| formula | space group | system | method | result |
|---|---|---|---|---|
| tetragonal Ti2ZnGe | I4/mmm, #139 | - | MACE-MPA-0 (machine-learned potential) | minimum optical phonon frequency ω_min at the Γ point (imaginary modes negative) 154.1 cm^-1 |
| cubic PdSn2 | Fm-3m, #225 | - | DFT-LDA | minimum optical phonon frequency ω_min at the Γ point (imaginary modes negative) 135.3 cm^-1 |
| alpha′-Ag3In | - | sheared by +1.8% between the [110] and [001] axes | DFT-LDA | minimum optical phonon frequency ω_min at the Γ point (imaginary modes negative) 99.38 cm^-1 |
| cubic Ni2AlSi | Fm-3m, #225 | in the unit cell of Ru2AlSi | GGA-PBEsol | minimum optical phonon frequency ω_min at the Γ point (imaginary modes negative) 81.47 cm^-1 |
| rhombohedral SnZrCl6 | R-3, #148 | +1.6% axial strain along [0001] at fixed cross-section | PET-MAD-S 1.6 (machine-learned potential) | minimum optical phonon frequency ω_min at the Γ point (imaginary modes negative) 27.58 cm^-1 |
| tetragonal LaAg2GeSi | I4mm, #107 | - | SevenNet-0 (machine-learned potential) | minimum optical phonon frequency ω_min at the Γ point (imaginary modes negative) 68.24 cm^-1 |
| rhombohedral Ga3AlN2As2 | R3m, #160 | in the unit cell of Ga3AlN2P2 | PET-OMat-S (machine-learned potential) | minimum optical phonon frequency ω_min at the Γ point (imaginary modes negative) 46.89 cm^-1 |
| CaZrN2 | R-3m | at 4 GPa | GGA-PBEsol | minimum optical phonon frequency ω_min at the Γ point (imaginary modes negative) 158.9 cm^-1 |
| trigonal GaSnO3 | P-31m, #162 | - | GGA-PBEsol | minimum optical phonon frequency ω_min at the Γ point (imaginary modes negative) 107.2 cm^-1; direction-averaged optical dielectric constant 4.402; lattice thermal conductivity at 300 K, averaged over x, y and z 26.13 W/(m K); lattice thermal conductivity perpendicular to the c axis at 300 K 31.88 W/(m K); average lattice thermal conductivity of the isotopically pure crystal at 300 K 26.84 W/(m K); polarization-averaged long-wavelength refractive index 2.098 |
| Cu3Al | I4/mmm | on the lattice of Co3Al | GGA-PBEsol | minimum optical phonon frequency ω_min at the Γ point (imaginary modes negative) 199.1 cm^-1 |
| hexagonal Zr3Pt2RhZn3 | P-62m, #189 | - | PET-OMAD-S (machine-learned potential) | minimum optical phonon frequency ω_min at the Γ point (imaginary modes negative) 93.07 cm^-1 |
| monoclinic Ca3Al2As4 | C2/c, #15 | -1.2% isotropic strain within the (010) plane | PET-MAD-S 1.6 (machine-learned potential) | minimum optical phonon frequency ω_min at the Γ point (imaginary modes negative) 85.34 cm^-1 |
| rhombohedral CNH6F | R3m, #160 | +0.5% isotropic strain within the (0001) plane | rVV10 | minimum optical phonon frequency ω_min at the Γ point (imaginary modes negative) 129.0 cm^-1 |
| tetragonal RbKMg2Sb2 | P4mm, #99 | - | PET-OMat-S (machine-learned potential) | minimum optical phonon frequency ω_min at the Γ point (imaginary modes negative) 65.06 cm^-1 |
| tetragonal digallium pentatelluride | I4/m, #87 | +1.5% strain applied along the [100] axis | HSE | minimum optical phonon frequency ω_min at the Γ point (imaginary modes negative) 63.62 cm^-1 |
| monoclinic GeSn2Se6 | C2/m, #12 | - | rVV10 | minimum optical phonon frequency ω_min at the Γ point (imaginary modes negative) 32.07 cm^-1 |
| CsBrF2 | Pnnm | +1.5% biaxial strain in the (010) plane | r²SCAN | minimum optical phonon frequency ω_min at the Γ point (imaginary modes negative) 25.87 cm^-1; direction-averaged optical dielectric constant 2.248; polarization-averaged long-wavelength refractive index 1.499 |
| trigonal Ga2AlBP4 | P3m1, #156 | +3% biaxial (10-10) strain at constant perpendicular cell length | GGA-PBEsol | minimum optical phonon frequency ω_min at the Γ point (imaginary modes negative) 71.62 cm^-1 |
| Nb4CuIn | I422 | - | SevenNet-0 (machine-learned potential) | minimum optical phonon frequency ω_min at the Γ point (imaginary modes negative) 63.25 cm^-1 |
| orthorhombic Zn3CdO4 | Pmmm, #47 | - | vdW-DF2 | minimum optical phonon frequency ω_min at the Γ point (imaginary modes negative) -165.5 cm^-1 |
| hexagonal Nb4GeC2Sb | P-6m2, #187 | - | GGA-PBEsol | minimum optical phonon frequency ω_min at the Γ point (imaginary modes negative) 90.67 cm^-1; e-ph resistivity at 300 K (I ∥ ab) 24.01 micro-ohm cm; phonon-limited resistivity along the c axis at 300 K 26.80 micro-ohm cm; λ_ep 0.543; electronic mean free path at T = 300 K 5.132 nm |
| LiO | P42/mnm | +0.8% uniaxial strain along [100] | PET-OMat-S (machine-learned potential) | minimum optical phonon frequency ω_min at the Γ point (imaginary modes negative) 159.5 cm^-1 |
| orthorhombic GeClBr | Pnma, #62 | in the unit cell of GeClI | rVV10 | minimum optical phonon frequency ω_min at the Γ point (imaginary modes negative) 15.18 cm^-1 |
| monoclinic Cd2HfO4 | C2/m, #12 | - | optB88-vdW | minimum optical phonon frequency ω_min at the Γ point (imaginary modes negative) 53.96 cm^-1 |